rev-vdW-DF2 run on bond scission of adsorbed MoOCl3 that gives MoOCl2* and Cl* on molybdenum (110) (remark: this method puts whole depositions too far uphill) finished: reaction energy E_rxn, non-interacting separate adsorbates = -0.36 eV
optB88-vdW//rev-vdW-DF2 run on reaction of adsorbed cyclo[C(CHC)CHCHCHCHCH] with adsorbed O to adsorbed cyclo[C(CC)CHCHCHCHCH] and OH on Ru(10-15) (remark: not checked against measurements) finished: reaction energy E_rxn, non-interacting separate adsorbates = 0.51 eV